- Zr₃AlC₂ MAX phase: r2SCAN, from the optical spectrum Drude plasma frequency 3.46 eV